DFT results

According to RPBE//r2SCAN+rVV10, the reaction SiH4(g) + Cl* → SiH3* + HCl(g) (exchange with a surface group; the two bonds swap partners) at a surface Ge atom on Cl-covered Ge(001)-2×1 (2.56 nm² cell) (remark: not checked against measurements) has an energy barrier measured from the adsorbed state of 1.82 eV, a transition-state energy relative to the separated reactants of 2.15 eV, a reverse activation energy from the adsorbed products of 1.26 eV and an overall reaction barrier, maximum energy rise from any state to a subsequent state, including product desorption of 2.15 eV. According to r2SCAN+rVV10, the reaction Cl* + H* → HCl(g) (recombinative desorption) with one atom from each of two neighbouring top atoms that aren't dimerised (SiH-Cl and SiH-H) on otherwise H-covered Si (001)-2×1 surface with −3.0% in-plane lattice strain (A = 2.22 nm² per surface cell) (remark: this method missed its lab check on barriers; a lower path may exist) has a ΔE‡ of 2.03 eV and a reverse activation energy from the adsorbed products of 1.31 eV.